First-principles data

columbite-type V2NiO6 (No. 60)
functional: r²SCAN+U+rVV10
G: 80 GPa
Young's modulus E: 209 GPa